Calculated properties

1. Mg6ZrO8 (#225): DFT-r2SCAN B0 137 GPa
2. TaNb2SnC2 (P63/mmc): DFT-r2SCAN B0 212 GPa